* LaInCaTe3 in Cmcm: PET-OMat-S (machine-learned potential) V/N 41 Å3/atom
* Ge3Pt2Se5 in R-3m, external pressure of 6 GPa: DFT (PBEsol) V/N 18 Å3/atom
* C14H4Te12 in P21: HSE06+D3 V/N 22 Å3/atom
* neon in Im-3m, (001)-plane biaxial strain: +3%: PET-MAD-S 1.6+D3(BJ) (machine-learned potential) V/N 17 Å3/atom
* Sn2ZrS3Te3 in P3m1, +1.6% uniaxial strain along [11-20]: rev-vdW-DF2 V/N 27 Å3/atom
* Mg2NiO4 in Cmmm: hybrid DFT (HSE06) V/N 10 Å3/atom
* AgAsLiMnTe4 in I-4: PET-OMat-S (machine-learned potential) V/N 32 Å3/atom
* carbon diselenide in Cmce, external pressure of 3 GPa: r2SCAN+rVV10 V/N 23 Å3/atom
* CoPt5 in P4/mmm: DFT (PBEsol) V/N 14 Å3/atom
* C2NbSiTi3 in Cmcm: DFT (r2SCAN) V/N 13 Å3/atom
* ordered In0.875Ga0.125Te0.375Se0.625 in P3m1, external pressure of 4.5 GPa: r2SCAN+D3(BJ) V/N 28 Å3/atom
* CCo3Ga in Pm-3m: HSEsol+SOC V/N 10 Å3/atom